{"formula": "[Ti(C2O4)(OH)3(H2O)]- in aqueous media", "case": "distorted octahedral, singlet, ligand bound by 2 carboxyl O; ligand, in any protonation state: oxalate", "xc": "B3LYP-D4/C-PCM with no outer waters", "shortest Ti–O bond distance to the ligand's carboxyl O [Å]": 2.068, "maximum Ti–O(carboxyl) bond distance [Å]": 2.078, "shortest bond distance r(Ti–OH) [Å]": 1.841, "longest Ti–OH bond length [Å]": 1.849, "Ti–O(water) bond distance [Å]": 2.314}
{"formula": "[TiO(C7H3NO4)(H2O)3] in aqueous solution", "case": "pentagonal bipyramidal, singlet, ligand bound by 2 carboxyl O and 1 ring N; ligand, in any protonation state: dipicolinate", "xc": "B3LYP-D4/C-PCM with no outer waters", "shortest Ti–O bond distance to the ligand's carboxyl O [Å]": 2.094, "maximum Ti–O(carboxyl) bond distance [Å]": 2.100, "bond length d(Ti–N) to the ligand's ring donor atom [Å]": 2.183, "Ti–oxo bond length [Å]": 1.643, "shortest Ti–OH2 bond length [Å]": 2.203, "length of the longest titanium–water bond [Å]": 2.330}